PET-OMat-S (machine-learned potential) gives the (110) face of InMg2Rh3 (space group P4/mmm) (d_slab = 6.6 Å) a surface energy of 1.41 J/m².
DFT (PBEsol) predicts that the (110) surface of La5NS4 (space group I4/mmm) (11.5 Å film) has a surface energy of 0.56 J/m².
HSE06 hybrid DFT gives the (010) face of C4Si3Ti (space group Cm) (d_slab = 7.8 Å) a surface energy of 2.28 J/m².
r2SCAN+rVV10 gives the (100) face of silver nickelate (AgNiO2) (space group C2/m) (d_slab = 15.6 Å) (remark: doubtful: it includes the strain energy of another functional's geometry) a surface energy of 0.14 J/m².
MACE-MPA-0 (machine-learned potential) predicts that the (110) face of IrNiY2 (space group Fm-3m) (d_slab = 9.5 Å) has a surface energy of 1.05 J/m².
SevenNet-0 (machine-learned potential) gives the (100) face of Co2NiSi5V (space group Imm2) (d_slab = 3.7 Å) a surface energy of 1.44 J/m².
HSE06 hybrid DFT gives the (010) face of C2HfSi (space group Pmc2_1) (d_slab = 12.4 Å) a surface energy of 2.19 J/m².
r2SCAN+rVV10 gives the (100) surface of CaMgGa2Al (space group I-4m2) (6.4 Å film) a surface energy of 1.22 J/m².
PET-OMat-S (machine-learned potential) predicts that the (110) face of Hf2Rh3Y (space group P4/mmm) (d_slab = 9.1 Å) has a surface energy of 1.28 J/m².
MACE-MPA-0 (machine-learned potential) predicts that the (110) face of magnesium orthogermanate (Mg2GeO4) (space group Pbam) (d_slab = 8.9 Å) has a surface energy of 1.59 J/m².
DFT (PBEsol) gives the (11-20) surface of ZnGaAsS (space group R3m) (13.7 Å film) a surface energy of 0.57 J/m².
HSE06 hybrid DFT predicts that the (110) face of ordered ScAs0.5Sb0.5 (space group P4/mmm) (d_slab = 14.0 Å) (remark: doubtful: it includes the strain energy of another functional's geometry) has a surface energy of 0.56 J/m².